{"formula": "Ni4Al3Si", "sg": "P-3m1", "case": "(0001) surface", "xc": "BEEF-vdW, on RPBE's structures", "BEEF-vdW adsorption energy of OH [eV]": -1.09, "BEEF-vdW chlorine adsorption energy E_ads [eV]": -1.54, "difference in adsorption energies (Cl minus OH) at the BEEF-vdW level [eV]": -0.45}
{"formula": "Pt13Te23", "sg": "No. 157", "case": "(0001)-oriented surface, slab: large", "xc": "BEEF-vdW, on RPBE's structures", "remark": "relaxed again to a c axis 9% longer than its try's", "BEEF-vdW adsorption energy of OH [eV]": 0.56, "BEEF-vdW adsorption energy of OOH [eV]": 3.55, "ΔΔE_ads(OH − OOH) calculated with BEEF-vdW [eV]": -2.99}